{"formula": "CaLaGaS4", "sg": "P21/m", "xc": "WC", "remark": "doubtful: it includes the strain energy of another functional's geometry", "enthalpy of formation [eV atom⁻¹]": -1.67}
{"formula": "CaRuCoSi2", "sg": "I-4m2", "xc": "AM05", "density of states N(E) averaged over approximately EF ± 0.4 eV [states/eV per atom]": 0.507}
{"formula": "Ti4NbCN4", "sg": "I4/mmm", "xc": "DFT-PBEsol", "c33 [GPa]": 653.8, "c44 [GPa]": 169.7, "ν_VRH": 0.226, "longitudinal sound velocity vl (polycrystalline) [km s⁻¹]": 9.738, "transverse sound velocity vt of the polycrystalline aggregate [km s⁻¹]": 5.797, "Debye temperature from elastic constants [K]": 896.2}
{"formula": "Ta4Re2MoIr", "sg": "Pmmm", "xc": "DFT-r2SCAN", "B0 [GPa]": 281}